First-principles data

Q: What does r²SCAN on HSE06 geometries give for the Te(P)-Va(P) associate in cubic gallium phosphide (charge +1, spin 1/2, about C1 symmetry, nucleus: Ga with 3 P at 2.37 to 2.38 Å, with the most spin) (remark: this charge is never the stable one; the isotropic part lacks core polarization; in a test radical the isotropic part was over 25% off the all-electron value)?
A: The A_iso(⁶⁹Ga) is 1613 MHz and the axial hyperfine coupling constant b of ⁶⁹Ga (with A∥ = a + 2b) is 75.2 MHz.

Q: What does HSE06 give for Pb(Ga) in beta-gallium oxide (charge 0, spin 1/2, on the Ga site with 6 O at a mean 2.00 Å, about Cs symmetry, nucleus: Ga with 6 O at 1.92 to 2.10 Å, 5.49 Å from the atom with the most spin, mean of 2 alike) (remark: this charge is never the stable one; the isotropic part lacks core polarization)?
A: The A_iso(⁶⁹Ga) is 14.1 MHz and the axial hyperfine coupling constant b of ⁶⁹Ga (with A∥ = a + 2b) is 0.18 MHz.